Simulation summary

trigonal Li2CdSTe in P3m1, +3% biaxial strain parallel to (0001) by r2SCAN meta-GGA => calculated band gap Eg 2.18 eV
MnFe5CoGe in P2/m, +2% biaxial strain in the (100) plane by HSE06 hybrid DFT => calculated band gap Eg 0.00 eV
C6H4S4 in P21/c, at 1.5 GPa by rVV10 => calculated band gap Eg 1.08 eV
ilmenite NiTiO3 in R-3, +2% [0001] uniaxial strain, lateral dimensions fixed by PBEsol+DMFT => calculated band gap Eg 3.37 eV
monoclinic AgZnGaSe3 in Cm, ε_[010] = +0.5%, uniaxial by HSE06 hybrid DFT => calculated band gap Eg 1.06 eV
orthorhombic Pt5Zn3 in Cmmm, ε_[001] = -2%, uniaxial by WC => calculated band gap Eg 0.00 eV
tetragonal BaAgSi6 in P4/mmm, with the lattice vectors of BaAgGa6 by SOGGA11 => calculated band gap Eg 0.00 eV
triclinic TiNiAl4 in P-1 by HSE06 hybrid DFT => calculated band gap Eg 0.00 eV
tetragonal CrPt5P in P4/mmm, alternating spin-up and spin-down (110) planes by r2SCAN-L => calculated band gap Eg 0.00 eV
tetragonal Zr4Ti4CuAg3 in I4mm by r2SCAN+SOC => calculated band gap Eg 0.00 eV
TaMoRh8 in Cmmm by HSE06 hybrid DFT => calculated band gap Eg 0.00 eV
rhombohedral In4Ga2AlP7 in R3m by HSE06 hybrid DFT => calculated band gap Eg 1.59 eV
Rb3NiO2 in P42/mnm by r2SCAN meta-GGA => calculated band gap Eg 0.74 eV
trigonal ordered Na0.5Li0.5ScS2 in P3m1, -4.5% biaxial strain parallel to (0001) by MN15-L => calculated band gap Eg 1.80 eV
tetragonal ordered GaP0.2As0.4Sb0.4 in I-4m2 by rSCAN => calculated band gap Eg 0.43 eV
Al5BN5P in Cm by DFT (PBEsol) => calculated band gap Eg 0.62 eV